Calculated properties

Crystal	Symmetry	Theory	Remark	Highest phonon wavenumber at q = 0 (without LO–TO splitting) [1/cm]
rhombohedral Cs2Sn2O3	R-3m	PBEsol	without LO-TO splitting	647